According to r²SCAN+rVV10, Mo(CO)6 adsorbed on a full inhibitor layer of 3-hexyne (bound by hexyne → C6H9* + ½ H2; 3.3 per nm²), less one molecule per cell, on clean Mo(110) (1.54 nm² cell) has a shortest distance from the molecule's O to the surface's Mo of 2.40 Å, a height of the precursor's Mo above the undisturbed layer's top heavy atom of 1.9 Å and a net Bader charge of the adsorbed molecule of -0.18 e.